Calculated properties

With r²SCAN ΔSCF on r²SCAN+rVV10 geometries, we obtain for an N atom (in C8H24N4Ta; bonded to 2 C and Ta, and to Ir of the surface; one of 2 alike) of the adsorbed product of the step Ta(NMe2)5 → Ta(NMe2)4* + NMe2* on Ir(111) (clean surface) (θ = 0.98 nm⁻²) (remark: not checked against measurements; the product may have lower forms) a core-level N 1s binding-energy shift (relative to N bonded to 2 C and Ta in gaseous Ta(NMe2)5, a mean over 5 such atoms, after adding the adsorbate-free surface's work function) of 0.90 eV, an initial-state part of the N 1s shift (relative to N bonded to 2 C and Ta in gaseous Ta(NMe2)5, a mean over 5 such atoms, after adding the adsorbate-free surface's work function) of 3.16 eV and a final-state (screening) part of the N 1s shift (relative to N bonded to 2 C and Ta in gaseous Ta(NMe2)5, a mean over 5 such atoms, after adding the adsorbate-free surface's work function) of -2.26 eV.
With r²SCAN+rVV10//rev-vdW-DF2, we obtain for the reaction Rh(CH2CHCHCH2)(Cp)* → Rh(CH2CHCHCH2)* + (Cp)* on Rh(111) precovered with 12.7 H per nm² (lateral cell area: 1.57 nm²) (remark: the same calculation in rev-vdW-DF2 missed its lab check on clean surfaces' barriers; an adsorbate's ring lies on the surface, and has nearly left its metal; an adsorbed state may be short-lived; the slab's lower magnetic state isn't used; the top lies below the separated reactants or products) an activation energy from the adsorbed reactant of -0.03 eV.